Computed values

Compound  Space group  Theory  Enthalpy of formation [eV per atom]
MnHfO$_3$  R$\bar{3}$, no. 148  r²SCAN+U  -3.1
Sr3SbI3  I4132  r2SCAN  -1.8